First-principles data

Within CCSD(T)//ωB97X-D3(BJ), the gas-phase EI fragmentation pathway NH<sub>2</sub>OH + e⁻ → H<sub>2</sub>NO + H⁺ + 2e⁻ (parent molecule: hydroxylamine) is found to have a thermodynamic threshold (T = 0 K) of 16.87 eV.
Within HSE06 on r²SCAN+rVV10 geometries, a nonpolar o-phase (Pbcn) HfO<sub>2</sub> (100) film with 4 layers of metal ions and vacuum on both sides (indexing cell: 4.9 × 5.7 × 5.2 Å, adsorbates: none) (remark: not checked against measurements; the k-mesh can miss a band edge) is found to have an EA (bulk band edge, mean of both faces) of 2.41 eV.
A Hf atom (bonded to 6 O at 2.00 to 2.17 Å; 4.8 Å into the amorphous HfO2 from the electrode's outer plane) in a stack of amorphous HfO<sub>2</sub> layer between (001)-oriented TaN electrodes was studied in r2SCAN (remark: one small model of the interface), where its Hf Bader charge (ground state) equals 2.64 e.
Cu in place of one Si atom 2.6 Å below the Si-terminated MnP-type RhSi(011) surface (axes b < a < c) was studied in RPBE on rescaled rev-vdW-DF2 geometries (remark: the same calculation in rev-vdW-DF2 missed its lab check on pure metals), where its substitutional energy of Cu at the Si site (μ_Cu and μ_Si from the pure solids) equals 2.45 eV and its E<sub>segr</sub> from a like site at 4.2 Å depth to this site (negative if exothermic) equals 0.06 eV.